derived from r²SCAN and from Eliashberg theory (on PBEsol's linear response) run on Ti₂TaN (space group R-3m) finished: μ₀H_c(0 K) = 14 mT
derived from r²SCAN and from Eliashberg theory (on PBEsol's linear response) run on CaRhN (space group P4₂/mmc) finished: μ₀H_c(0 K) = 24 mT